Calculated properties

[PBEsol] YScAlInN4 [Pmm2] (remark: doubtful: the cell and its end members may not have kept one structure): ΔH_mix relative to YScIn2N4 (Pmm2) and YScAl2N4 (Pmm2) = 20.33 meV per atom